Calculated properties

With r²SCAN on HSE06 geometries, we obtain for F on O's site next to Zr on Si's site in alpha-quartz SiO2 in P3221 (charge 0, spin 1/2, about C1 symmetry, nucleus: O with 2 Si at 1.61 to 1.62 Å, 3.68 Å from the atom with the most spin) (remark: this charge is never the stable one; in a test radical the isotropic part was over 25% off the all-electron value) an isotropic ¹⁷O hyperfine coupling a of -39.4 MHz and an axial ¹⁷O hyperfine coupling b (A∥ = a + 2b) of -6.60 MHz.
With r²SCAN, we obtain for Ta on Hf's site next to a vacancy of O in HfZrO4 in Pc (polar orthorhombic phase, Hf and Zr in alternate (001) planes, charge +3, on the O site with 2 Hf at 2.13 to 2.25 Å and 2 Zr at 2.13 to 2.26 Å) (remark: such values missed their lab check) an initial-state O 1s binding-energy shift from the perfect crystal (one atom 1.7 Å from the defect's centre, the lower in value of 2 sorts there) of 0.70 eV, an initial-state O 1s binding-energy shift from the perfect crystal (one atom 1.7 Å from the defect's centre, the higher in value of 2 sorts there) of 0.92 eV, an initial-state O 1s binding-energy shift from the perfect crystal (one atom 1.9 Å from the defect's centre) of 1.21 eV, an initial-state O 1s binding-energy shift from the perfect crystal (mean over 2 atoms 2.9 Å from the defect's centre, the lower in value of 2 sorts there) of 0.64 eV, an initial-state O 1s binding-energy shift from the perfect crystal (one atom 2.9 Å from the defect's centre, the higher in value of 2 sorts there) of 0.74 eV and an initial-state O 1s binding-energy shift from the perfect crystal (mean over 2 atoms 3.1 Å from the defect's centre, the lower in value of 2 sorts there) of 0.53 eV.
Calculations on an indium dopant on a germanium site (In_{Ge}) in ordered GeSe0.75S0.25 in P-1 (an ordered alloy, on the 2i site with 1 S + 2 Se neighbours at a mean 2.53 Å) with r²SCAN+rVV10 yield a Bader charge of the In atom (defect charge 0) of 0.89 e and a Bader charge of the In atom (defect charge -1) of 0.69 e.
Calculations on GeO2/Ge(111) interface with a nearby oxygen vacancy (1.4 Å into the amorphous GeO2 from interface 1, at a site bonded to 2 Ge) with HSE06 (remark: one site in one model; this method missed its lab check) yield an isotropic Ge-73 hyperfine coupling of the atom with the most spin (charge state +1) of -620.2 MHz.
With rev-vdW-DF2, we obtain for a single P adatom on the adsorbate-free W-terminated WC(0001) face (remark: not checked against measurements) an adsorption energy from the free atom (negative if bound) of -5.826 eV.
With HSE06 on r²SCAN geometries, we obtain for an O atom (bonded to 2 In and 2 Zn; 2.90 Å from the defect) at an O vacancy holding one H (charge -1; as H on metal; the missing O was bonded to 4 Zn; nearest metals Zn at 1.9 Å, Zn at 1.9 Å, Zn at 2.0 Å, Zn at 2.5 Å and In at 3.0 Å) in amorphous In-Zn oxide (In:Zn = 1:5) (remark: such values missed their lab check; a learned potential made the glass; it may ionize in a larger cell; metals trap two of the electrons, and in HSE06 such forms are almost never as stable as charge +1; the sign means little, as η is near 1) a quadrupole coupling C_Q of ¹⁷O of 2.34 MHz.
With rev-vdW-DF2, we obtain for an interstitial N atom just below the stepped (321) surface of molybdenum (the most weakly bound atom of an adsorbed layer of 10.8 N atoms/nm² (6 per cell), with the others left on the surface, most stable site up to 2.15 Å deep) (remark: metastable, as a structure with another adatom moved lies lower) a height of N above the clean surface's top atoms of -2.62 Å, a distance from N to the nearest Mo of 1.99 Å, a distance from N to the nearest other N of the layer of 3.61 Å and a Bader charge of N of -1.44 e.
Calculations on the beryllium-gallium pair (Be_{Ga}–Ga_{As}) in GaAs (charge -1, C3v symmetry, local vibrational mode: the 2nd highest of 2) with HSE06 at r²SCAN's lattice (remark: may lie within the host's longitudinal optical band) yield a harmonic wavenumber (64-site cell, one k-point) of 303 cm-1.
With transition-state theory with Eckart tunneling on PW6B95-D3(BJ)//ωB97X-D3(BJ), we obtain for the gas-phase protolysis MoH2Cp2 + HN(CH3)2 → MoH(N(CH3)2)Cp2 + H2 (remark: the same calculation in ωB97M-V missed its lab check on rates) a log10 of the rate constant in cm³ molecule⁻¹ s⁻¹ (100 °C, high-pressure limit) of -53.1, a log10 of the rate constant in cm³ molecule⁻¹ s⁻¹ (200 °C, high-pressure limit) of -45.0, a log10 of the rate constant in cm³ molecule⁻¹ s⁻¹ (300 °C, high-pressure limit) of -39.7 and a log10 of the rate constant in cm³ molecule⁻¹ s⁻¹ (400 °C, high-pressure limit) of -36.0.
With optB88-vdW//rev-vdW-DF2, we obtain for the reaction OCCHCO* → CHCO* + CO* on Rh(100) (remark: the same calculation in rev-vdW-DF2 missed its lab check) an activation barrier from the adsorbed reactant of 0.26 eV.
With r²SCAN+rVV10, we obtain for the etch step (*N)2(*NH)SnF + HCl(g) → (*N)2SnClF···*NH2 (HCl adding across the Sn-N back bond (to *NH); Sn in place of the reacting Si atom) on (0001) surface of β-Si3N4 terminated by NH2 (6.0 nm⁻²) and NH (6.0 nm⁻²) (1.50 nm² cell) a highest occupied level of the slab (before the step, relative to vacuum) of -4.54 eV, a lowest unoccupied level of the slab (before the step, relative to vacuum) of -0.92 eV, a highest occupied level of the slab (after the step, with any gaseous product gone, relative to vacuum) of -4.93 eV and a lowest unoccupied level of the slab (after the step, with any gaseous product gone, relative to vacuum) of -1.72 eV.
With HSE06 on r²SCAN geometries, we obtain for BAs (F-43m) with Mg replacing 1.56% of the B atoms (5.7×10²⁰ cm⁻³) (periodic array of neutral dopants, at the undoped r2SCAN lattice, no spin-orbit coupling) (remark: this method missed its lab check) an optical effective mass (undoped host with as many holes in rigid bands) of 0.334 m_e and a unscreened plasma energy (undoped host with as many holes in rigid bands) of 1.53 eV.
With r²SCAN+rVV10, we obtain for the band of the symmetric C-H stretch of CH3 bonded to N (one mode per cell) at the reacting site after the step SiMe3(NMe2) → SiMe3* + NMe2* on W(110) with O occupying threefold hollows at half-monolayer coverage, (2×1) (1.1 nm² cell) (remark: not checked against measurements; the product may have lower forms) an infrared intensity (per cell, field normal to the surface) of 5.0 km/mol.
Calculations on the formation of 2 OH_ads from H2O2_ads on the Ir(111) surface initially covered with 1.9 × 10¹⁴ Cp per cm² (1.61 nm² cell) with r²SCAN+rVV10//rev-vdW-DF2 (remark: the same calculation in rev-vdW-DF2 missed its lab check on clean surfaces' barriers; the layer has a lower arrangement that the search missed; any barrier to entering the layer is left out) yield an energy of the transition state relative to the gas-phase reactant of -0.76 eV.
With B3LYP-D4/C-PCM, we obtain for the second transition state in the aqueous cleavage of the Si-N bond of Si(NHSiH3)(OH)2-NHSiH3 (a cluster model of silicon nitride) by HO2⁻ (keeping its O-O bond) (3 further explicit waters, etchant at 1 mol/L, associative path; at this point: H transfer) a Si-N distance (bond to the leaving group) of 1.851 Å and a magnitude of the imaginary frequency of 849 cm-1.
Calculations on the dissociation SiH4* → SiH3* + H* on the mixed Ru/Si-terminated RuSi(110) surface (CsCl structure) precovered with 2.1 tmm per nm² (0.97 nm² cell, tmm: trimethylenemethane) with optB88-vdW//rev-vdW-DF2 (remark: the same calculation in rev-vdW-DF2 missed its lab check on clean surfaces' barriers; the clean surface's value is doubtful) yield an energy of the transition state less that on the clean surface, both relative to the gas of -0.17 eV.
With binary-encounter-Bethe (BEB) theory on G0W0 levels//ωB97X-D3(BJ), we obtain for gaseous MoOCl(NH2) (name: amidochlorooxomolybdenum) (remark: not checked against measurements; a ground state's spin is unsure) a total electron-impact ionization cross section at 10 eV of 0.161 Å², a total electron-impact ionization cross section at 12 eV of 0.597 Å², a total electron-impact ionization cross section at 15 eV of 2.21 Å², a total electron-impact ionization cross section at 20 eV of 5.12 Å², a total electron-impact ionization cross section at 30 eV of 8.95 Å² and a total electron-impact ionization cross section at 50 eV of 12.1 Å².
Calculations on sodium in an interstitial position (Na_{i}) in cubic diamond (C) (charge -1, no free-carrier scattering, 1e20 defects/cm³) with r²SCAN + T-matrix and Boltzmann transport (remark: this method missed its lab check on dopants that give free carriers) yield a lattice thermal conductivity at 300 K (with only the defect's force-constant change, as if it had no mass) of 533 W/(m K).
With optB88-vdW//rev-vdW-DF2, we obtain for the RuCl2(CO)3* + AlH2* → RuCl(CO)3* + AlH2Cl* step on the (110) surface of RuAl with mixed Al/Ru termination (remark: the same calculation in rev-vdW-DF2 missed its lab check) an activation barrier from the separately adsorbed reactants of 0.76 eV.
With r²SCAN-D4 on a saddle from the learned potential OrbMol-v2, we obtain for the addition reaction OsO4 + BCl3 → OsO3(BCl2O)Cl in the gas phase (remark: not checked against measurements; DFT didn't confirm this saddle) a transition-state electronic energy relative to the separated reactants (singlet path, step 2 of 2) of 27.2 kJ/mol.
Calculations on an ordered monolayer of the phosphonic acid C6H7O3P (R-PO(OH)2 → RPO3H* + H*, R = phenyl, H* on a surface anion) on uncoated rutile-phase SnO2(110) (2.33 molecules per nm², 1 per cell) with BEEF-vdW on rev-vdW-DF2 geometries (remark: not checked against measurements; sensitive to the slab's thickness; protons moved, so the layer isn't quite the equation's product) yield a reaction energy per molecule (from the uncoated surface and the gas, negative if favourable) of -3.26 eV.
Calculations on gaseous B2H6 (name: diborane) with binary-encounter-Bethe (BEB) theory on G0W0 levels//ωB97X-D3(BJ) (remark: not checked against measurements) yield a total electron-impact ionization cross section at 15 eV of 0.425 Å², a total electron-impact ionization cross section at 20 eV of 2.03 Å², a total electron-impact ionization cross section at 30 eV of 4.31 Å², a total electron-impact ionization cross section at 50 eV of 5.94 Å², a total electron-impact ionization cross section at 70 eV of 6.17 Å² and a total electron-impact ionization cross section at 100 eV of 5.87 Å².
With PBEsol, we obtain for the band of the rock of CH3 bonded to N (mixed with the antisymmetric N-C stretch of CH3 bonded to N; the lower in wavenumber of 2 such; 12 modes per cell) at the reacting site after the step Ti(NMe2)4 → Ti(NMe2)3* + NMe2* on O/Ru(0001) at θ = 1/4 ML, hcp hollow sites, (2×2) (1.0 nm² cell) (remark: not checked against measurements; the product may have lower forms) an infrared intensity (per cell, field normal to the surface) of 5.0 km/mol.
Calculations on the band of the C-C stretch of CH3 bonded to C (mixed with the rock of CH3 bonded to C; antisymmetric N-C stretch of CH2 bonded to C and N; the higher in wavenumber of 2 such; one mode per cell) at the reacting site before the step O-H* + O-SiH2(NEt2)* → (O)2SiH2* + HNEt2 (earlier: SiH2(NEt2)2 binds at O-H and loses NEt2 as HNEt2) on amorphous InGaZnO4 with a surface OH density of 6.9 nm⁻² (1.2 nm² cell) with PBEsol (remark: not checked against measurements; one small patch, and a learned potential made the glass; rough, from few k-points) yield an infrared intensity (per cell, summed over both in-plane directions) of 8.3 km/mol.